crystal & symmetry & functional & log moment slope with log volume & hydrostatic bulk modulus [GPa] \\
\hline
Ba$_4$LaNb$_3$O$_{12}$ (barium lanthanum niobium oxide) & Fmm2, #42 & r2SCAN meta-GGA & 2.10 & 137 \\
FePt$_3$O$_8$ (iron platinum oxide) & P6$_3$mc, #186 & r2SCAN meta-GGA & 0.65 & 114 \\
BaLaMnS$_4$ (barium lanthanum manganese sulfide) & Cmcm, #63 & r2SCAN meta-GGA & 0.30 & 66.7 \\
Mn$_3$FeP$_4$ (manganese iron phosphide) & Pm, #6 & r2SCAN meta-GGA & 2.45 & 126 \\
Cu$_3$OF$_5$ & P1, #1 & r2SCAN meta-GGA & 0.26 & 93.8 \\
Sc$_2$TiAuO (scandium titanium gold oxide) & P4/mmm, #123 & r2SCAN meta-GGA & 2.24 & 138 \\
Fe-Co-Al compound FeCoAl$_2$ & I4/mmm, #139 & r2SCAN meta-GGA & 2.01 & 156 \\
NiPd4Ag & P4/mmm & r2SCAN meta-GGA & 0.30 & 167 \\
L12 Fe$_3$Pt & Pm$\bar{3}$m, #221 & r2SCAN meta-GGA & 0.41 & 190 \\
MnNb$_2$Te$_4$ (manganese niobium telluride) & C2/m, #12 & r2SCAN meta-GGA & 0.20 & 59.0 \\
FeGe$_3$ (iron germanide) & P$\bar{1}$, #2 & r2SCAN meta-GGA & 10.4 & 76.6 \\
V-Ni-Pd compound V$_5$NiPd$_4$ & P4/mmm, #123 & r2SCAN meta-GGA & 4.23 & 165 \\
Ni-Ir compound NiIr$_4$ & R$\bar{3}$m, #166 & r2SCAN meta-GGA & 4.61 & 333 \\
La2Si & P-62m & r2SCAN meta-GGA & 5.79 & 41.6 \\
V3Ni4P4 & Pm & r2SCAN meta-GGA & 2.72 & 181 \\
Zr-Ni-Pt-Zn compound ZrNiPtZn & I$\bar{4}$m2, #119 & r2SCAN meta-GGA & 8.66 & 164 \\